Computed values

1. GaF3(01-12) surface at a six-coordinate site, reaction GaBr* + 2 F* → Ga vacancy + GaF2Br(g) at a top Ga atom (originally bonded to 6 F), 2.01 nm² cell: RPBE//r2SCAN+rVV10 (remark: not checked against measurements) desorption energy of the etching product 1.72 eV
2. amorphous AlF3 model, reaction Al(NH3)2* + 3 F* → Al vacancy + AlF3(NH3)2(g) at a top Al atom (originally bonded to 5 F), 1.39 nm² cell: ωB97M-V//r2SCAN+rVV10 (remark: not checked against measurements; one site of one small amorphous model) desorption energy of the etching product 3.84 eV
3. fluorinated monoclinic HfO2(-111), with 18.3 F per nm², reaction Hf(NMe2)* + 3 F* → Hf vacancy + HfF3(NMe2)(g) at a top Hf atom (originally bonded to 6 F; already out on the surface, 6.3 Å from its lattice site), in a rebuilt form of the surface, 1.31 nm² cell: rev-vdW-DF2//r2SCAN+rVV10 (remark: not checked against measurements; includes a rearrangement of the surface; the surface has many rebuilt forms, and lower ones may exist; the surface is metastable, as it has a lower form) desorption energy of the etching product 2.17 eV
4. (-111) facet of HfF4, reaction Hf(C2H5)2* + 2 F* → Hf vacancy + HfF2(C2H5)2(g) at a top Hf atom (originally bonded to 6 F), 1.78 nm² cell: rev-vdW-DF2//r2SCAN+rVV10 (remark: not checked against measurements) desorption energy of the etching product 2.32 eV
5. ZnF2(110), reaction Zn(PMe3)2* + 2 F* → Zn vacancy + ZnF2(PMe3)2(g) at a top Zn atom (originally bonded to 5 F), 1.65 nm² cell: RPBE//r2SCAN+rVV10 (remark: not checked against measurements; a state may be metastable) desorption energy of the etching product 1.42 eV
6. (111) facet of BaF2, reaction Ba(TMEDA)* + 2 F* → Ba vacancy + BaF2(TMEDA)(g) (TMEDA = tetramethylethylenediamine) at a top Ba atom (originally bonded to 7 F), 1.48 nm² cell: ωB97M-V//r2SCAN+rVV10 (remark: not checked against measurements) desorption energy of the etching product 5.89 eV